Calculations on ScZrCu6 (P4/mmm) with r2SCAN meta-GGA yield a volume per atom of 14.6 Å³/atom.

Calculations on Al8NP7 (P-4m2, no. 115) with GGA-PBEsol yield a stiffness matrix element C13 of 72.57 GPa, a stiffness matrix element C33 of 134.2 GPa, a stiffness matrix element C44 of 65.22 GPa, a Hill-averaged Poisson ratio of 0.276, a theoretical Vickers hardness (H_v, empirical model) of 7.504 GPa and a longitudinal sound velocity v_l (polycrystalline) of 8.076 km s⁻¹.

Calculations on InAl3Sb4 (P3m1, no. 156) (+3% biaxial strain in the (11-20) plane, other dimensions held) with r²SCAN+D3(BJ) yield a theoretical lowest direct band-gap energy E_dir of 0.747 eV.

Calculations on AuLi4 (I4/mmm, no. 139) (on the lattice of AuMg4) with GGA-PBEsol yield a lowest zone-centre optic mode frequency (negative when imaginary) of 44.93 cm⁻¹.

Calculations on HfRuCoZn (F-43m) (on the lattice of HfRuCoAl) with GGA-PBEsol yield a DOS near E_F (about ±0.2 eV) of 1.016 states/eV per atom, a mean Fermi speed of 2.758 10⁵ m/s, a maximum atom-resolved spin moment of 0.000 μ_B, a Drude plasma energy ħω_p averaged over directions of 4.253 eV and a ρ × λ (directional average) of 9.289 10⁻¹⁶ Ω m².

Calculations on CaAu4Sb2 (R-3m, no. 166) with PET-OMAD-S (machine-learned potential) yield a stiffness matrix element C44 of 0.47 GPa and a Hill-averaged Poisson ratio of 0.456.

Calculations on full-Heusler MnFe2Si (-1.5% uniaxial strain along [001]) with GGA-PBEsol yield a DOS near E_F (about ±0.2 eV) of 0.949 states/eV per atom, a mean Fermi speed of 1.361 10⁵ m/s, a spin polarization P close to the Fermi level of 97.74 %, a maximum atom-resolved spin moment of 2.395 μ_B, a strain energy of -0.066 meV/atom and a uniaxial stress (tension positive) of -0.757 GPa.

Calculations on YScAl2N4 (C2/m, no. 12) (+4.5% biaxial strain in the (001) plane, other dimensions held) with r2SCAN meta-GGA yield a mean nearest-neighbor separation of 2.146 Å and a shortest bond length from Al to its first coordination sphere of 2.053 Å.